Computed values

PBEsol on HSE06 geometries gives an oxygen divacancy (V_O–V_O) in cubic O3Y2 (charge -1, spin 1/2, about C2 symmetry, nucleus: Y with 5 O at 2.23 to 2.33 Å, 3.56 Å from the atom with the most spin, mean of 2 alike) (remark: hardly checked against measurements for such a metal; the orbital term is left out, and may be large; the isotropic part lacks core polarization) a ⁸⁹Y isotropic hyperfine coupling constant of 2.37 MHz and an axial component b of the ⁸⁹Y hyperfine tensor (where A∥ = a + 2b) of 0.41 MHz.